Calculated properties

r²SCAN gives La6Ga2Ge (Immm) a saturation magnetic polarisation Js of 0.020 T and a spin polarization at the Fermi level of 1 %. r²SCAN gives Li2Y2PaS6 (C2/m) a saturation magnetic polarisation Js of 0.046 T.